First-principles data

W2V5Ta (I4/mmm) was studied in HISS, where its calculated band gap equals 0.00 eV.
Ge3Si (P-4m2) (external pressure of 6 GPa) was studied in HSE06, where its calculated band gap equals 0.98 eV.
Sc2TeS (R-3m) (at the lattice parameters of Y2TeS) was studied in optB88-vdW, where its calculated band gap equals 0.00 eV.
Na5Ge2 (R-3m) was studied in HSE06, where its calculated band gap equals 0.00 eV.
Within SCAN0, HgBe3Te4 (P-43m) is found to have a calculated band gap of 2.37 eV.
Within LDA, Ir6Hf3InMg2 (Immm) is found to have a calculated band gap of 0.00 eV.
BiNb5 (Cmmm) was studied in WC, where its calculated band gap equals 0.00 eV.
AuCsF6 (R-3m) (-0.5% (0001) biaxial strain) was studied in PBE0-1/3+SOC, where its calculated band gap equals 6.45 eV.
SrPdO3 (C2/m) (+2% biaxial strain in the (010) plane, other dimensions held) was studied in B3PW91, where its calculated band gap equals 3.28 eV.
Within HSE06, MgGeZn2S2O2 (Pmm2) is found to have a calculated band gap of 2.53 eV.
Pd2Ta (Immm) was studied in r²SCAN+rVV10+SOC, where its calculated band gap equals 0.00 eV.
Within PBEsol, Al3CuSc2 (Cm) is found to have a calculated band gap of 0.00 eV.
Within HSE06, Zn8Se3Te5 (P3m1) is found to have a calculated band gap of 1.50 eV.
Within HSE06, GaAl2PSb2 (P3m1) (+1.2% biaxial strain in the (0001) plane) is found to have a calculated band gap of 0.18 eV.
AlIn2Sb3 (P3m1) was studied in HSE06, where its calculated band gap equals 0.79 eV.
Be2F3I (Cm) was studied in CAM-B3LYP, where its calculated band gap equals 8.79 eV.
As2Se3 (P-3m1) (external pressure of 2 GPa) was studied in HSE12s, where its calculated band gap equals 0.78 eV. As measured, As2Se3 (amorphous) at ambient pressure has an optical gap of 1.76 eV (Tauc plot).
Within HSE06, SnCdSSe (R-3m) is found to have a calculated band gap of 0.60 eV.
Within r²SCAN+SOC, GaAuHf (P-6m2) (remark: doubtful: it relaxed to a cell whose proportions differ from the given one's by over 8%) is found to have a calculated band gap of 0.00 eV.
Within LDA, Cs2AgAuTe2 (P-6m2) (+0.5% uniaxial strain along [0001]) is found to have a calculated band gap of 0.00 eV.
Mg2SeTe (P3m1) (+4.5% shear deformation between [0001] and [1-100]) was studied in mTASK, where its calculated band gap equals 4.59 eV.
AgGaZn5 (P4/mmm) was studied in HSE06, where its calculated band gap equals 0.00 eV.
Within HSE06, TeO2 (C2) (remark: doubtful: it relaxed to a cell whose proportions differ from the given one's by over 8%) is found to have a calculated band gap of 4.37 eV. Measurements on TeO2 (amorphous) find an optical gap of 3.37 eV.
AlInCu2OSe3 (P1) was studied in GW (G0W0@HSE06), where its calculated band gap equals 0.90 eV.